DFT results

A substitutional As impurity at the O site in tetragonal BaTiO3 (P4mm) (at the 1b Wyckoff position with 2 Ti nearest neighbours, average distance 2.05 Å) was studied in r2SCAN (remark: the perfect host is probably unstable at 0 K), where its Q_Bader(As), q = +5 equals 1.51 e, its Q_Bader(As), q = +3 equals 0.66 e, its Q_Bader(As), q = 0 equals -0.80 e and its Q_Bader(As), q = -1 equals -1.09 e.
A substitutional As impurity at the W site in 2H-WS2 was studied in r2SCAN+rVV10, where its Q_Bader(As), q = 0 equals 0.78 e and its Q_Bader(As), q = -1 equals 0.80 e.
Within r2SCAN+rVV10, a substitutional As impurity at the Se site in rhombohedral InSe (substitutional site 3a, coordination number 3 with In ligands, mean bond length at the site 2.65 Å) is found to have a Q_Bader(As), q = 0 of -0.61 e and a Q_Bader(As), q = -1 of -0.64 e.
Within r2SCAN, a substitutional As impurity at the N site in BN (F-43m) is found to have a Q_Bader(As), q = +1 of -0.93 e and a Q_Bader(As), q = 0 of -1.06 e.
Within r2SCAN+rVV10, a substitutional As impurity at the Sn site in alpha-SnO is found to have a Q_Bader(As), q = +1 of 1.66 e.
A substitutional As impurity at the O site in wurtzite BeO (P6_3mc) was studied in r2SCAN, where its Q_Bader(As), q = +5 equals 1.77 e, its Q_Bader(As), q = +3 equals 0.40 e, its Q_Bader(As), q = +2 equals -0.21 e, its Q_Bader(As), q = +1 equals -0.89 e, its Q_Bader(As), q = 0 equals -1.57 e and its Q_Bader(As), q = -1 equals -2.25 e.
Within r2SCAN, a substitutional As impurity at the C site in 3C-SiC is found to have a Q_Bader(As), q = +1 of -2.04 e.
A substitutional As impurity at the Ga site in zinc-blende GaSb (F-43m) was studied in r2SCAN+rVV10, where its Q_Bader(As), q = +2 equals -0.34 e, its Q_Bader(As), q = +1 equals -0.26 e and its Q_Bader(As), q = 0 equals -0.19 e.